[r2SCAN ΔSCF on r2SCAN+rVV10 geometries] uncovered (111) face of iridium, Cl atom (in Cl3Ti; bonded to Ti, and to Ir of the surface; one of 2 alike) of the adsorbed product of the step TiCl4 → TiCl3* + Cl*, at a coverage of 0.98/nm² (remark: not checked against measurements; the product may have lower forms): Cl 2p3/2 binding energy shift relative to Cl bonded to Ti in gas-phase TiCl₄ (work function of the adsorbate-free surface added) = -1.87 eV, Cl 2p3/2 BE shift, initial-state part (adsorbate-free surface WF added, reference: Cl bonded to Ti in gas-phase TiCl₄) = 0.77 eV, Cl 2p3/2 BE shift due to final-state effects, referenced to Cl bound to Ti in TiCl₄ vapor (WF of the adsorbate-free surface added to the BE) = -2.64 eV
[r2SCAN ΔSCF on r2SCAN+rVV10 geometries] bare monoclinic HfO2(001), Cl atom (in Cl4Ta; bonded to Ta, and to Hf of the surface; one of 2 alike) of reacted TaCl5 (split into Cl4Ta (on Hf and O) and Cl (on Hf)), coverage 0.95 per nm² (remark: not checked against measurements; the surface is metastable, as it has a lower form; other products may be lower): ΔBE Cl 2p3/2 vs. gaseous TaCl₅ reference averaged over 5 Cl atoms bonded to Ta = -1.33 eV, Cl 2p3/2 CLS, initial-state component, relative to Cl bonded to Ta in TaCl₅(g), 5-atom mean = -0.34 eV, final-state part of the Cl 2p3/2 XPS binding-energy shift relative to Cl bonded to Ta in isolated TaCl₅, mean over 5 such atoms = -0.99 eV
[HSE06 ΔSCF on r2SCAN+rVV10 geometries] amorphous Si3N4 with 4.3 F and 4.3 NH per nm², Cl atom (bonded to Al; accepting an H bond from N) of intact adsorbed AlMe2Cl, coverage 0.86 per nm² (remark: not checked against measurements; one small patch, and a learned potential made the glass; the surface is metastable, as it has a lower form): Cl 2p3/2 BE shift from gas-phase Al(CH3)2Cl Cl bonded to Al = -2.08 eV
[RPBE ΔSCF on r2SCAN+rVV10 geometries] uncovered (110) face of tungsten, Cl atom (bonded to 3 W of the surface) of reacted SiCl2 (split into ClSi (on W) and Cl (on W)), at a coverage of 0.88/nm² (remark: not checked against measurements; other products may be lower): Cl 2p3/2 binding energy shift relative to Cl bonded to Si in gas-phase SiCl₂ (work function of the adsorbate-free surface added) = -1.75 eV
[r2SCAN ΔSCF on r2SCAN+rVV10 geometries] (111)-oriented silicon with its outermost atoms capped 1:1 by CH₃, Cl atom (in ClF, which has no bond to the surface; bonded to F) of reacted ClF3 (split into ClF (with no bond to the surface), CH3F (with CH3 from the slab, with no bond to the surface) and F (on Si)), at a coverage of 0.87/nm² (remark: not checked against measurements; other products may be lower; less sure, as electrons probably drifted into a level that the hole pulls down; a charge-transfer final state, so the main line may lie higher): Cl 2p3/2 core-level shift with respect to Cl bound to 3 F atoms in gaseous ClF₃ = -9.27 eV, Cl 2p3/2 core-level shift minus its initial-state part, relative to Cl bonded to 3 F in gas-phase ClF₃ = -4.44 eV
[PBEsol ΔSCF on r2SCAN+rVV10 geometries] clean monoclinic ZrO₂(1̄11) slab, Cl atom (bonded to 3 Zr of the surface) of the adsorbed product of the step SiCl3* → SiCl2* + Cl* (earlier: Si2Cl6 dissociates at its bond to SiCl3; SiCl3 = trichlorosilyl), at a coverage of 0.75/nm² (remark: not checked against measurements; the product may have lower forms): Cl 2p3/2 XPS chemical shift referenced to the Cl atom bonded to Si in the free Si₂Cl₆ molecule = -2.15 eV
[RPBE ΔSCF on r2SCAN+rVV10 geometries] bare Ag(111), Cl atom (in ClMoO2; bonded to Mo) of the adsorbed product of the step MoO2Cl2 → MoO2Cl* + Cl*, coverage 0.87 per nm² (remark: not checked against measurements; the product may have lower forms): Cl 2p3/2 binding energy shift relative to Cl bonded to Mo in gas-phase MoO₂Cl₂ (work function of the adsorbate-free surface added) = -3.59 eV